r2SCAN+rVV10 gives the band of the antisymmetric C-H stretch of CH3 bonded to N (the higher in wavenumber of 2 such; one mode per cell) at the reacting site after the step O-HfCl3* + MeNH2 → O-HfCl2(NHMe)* + HCl (earlier: HfCl4 binds at O-H and loses Cl as HCl) on (101) surface of α-cristobalite SiO$_{2}$ with 4.9 Q³ silanols/nm² (supercell cross-section 1.6 nm²) (remark: not checked against measurements; the product may have lower forms) an infrared intensity I$_{⊥}$ (per cell, field perpendicular to the surface plane) of 14 km/mol.